r2SCAN meta-GGA run on TiV5C6 (space group C2/m) finished: unscreened free-electron (Drude) plasma energy = 4.75 eV, unscreened plasma energy (minimum over polarisation directions) = 4.31 eV, lowest-energy plasmon = 12.68 eV, opaque-surface solar absorptance α_sol = 45 %, daylight transmittance of a 10 nm film = 18 %, spectral width of the indefinite-permittivity range = 0.00 eV
r2SCAN meta-GGA run on Ba2MgZn4Si3 (space group P-4m2) finished: unscreened free-electron (Drude) plasma energy = 3.34 eV, unscreened plasma energy (minimum over polarisation directions) = 1.90 eV, lowest-energy plasmon = 12.11 eV, opaque-surface solar absorptance α_sol = 48 %, daylight transmittance of a 10 nm film = 21 %, spectral width of the indefinite-permittivity range = 0.28 eV